We ran DFT (LDA) on perovskite CaTiO3 with 6 Ti replaced by Hf in a supercell of 8 formula units (one special quasirandom structure, stress-free) (remark: not checked against measurements) and found that its energy relative to 0.25 perovskite CaTiO3 + 0.75 perovskite CaHfO3 is 55.8 meV per formula unit.